Simulation summary

crystal  space group  functional  remark  highest zone-center phonon frequency [cm-1]
SrMgAu2  P4/mmm  hybrid DFT (HSE06)  without LO-TO splitting  194